First-principles data

[vdW-DF-cx] RbK4CuO2Se (space group P4/mmm): volume per atom = 27.9 Å^3/atom
[Stillinger-Weber (force field)] rhombohedral Zn4CdSe4Te (space group R3m), +1.6% biaxial strain in the (11-20) plane (remark: without LO-TO splitting): top zone-centre optical mode = 320 1/cm
[DFT (PBEsol)] LuRbO2 (space group R-3m) (remark: doubtful: the cell is unstable against strain in DFT): C11 = 162.6 GPa, C12 = 40.66 GPa, C13 = 20.11 GPa, C33 = 248.6 GPa, C44 = -29.06 GPa
[DFT (PBEsol)] tetragonal AlZr2Sc (space group I4/mmm): volume per atom = 20.4 Å^3/atom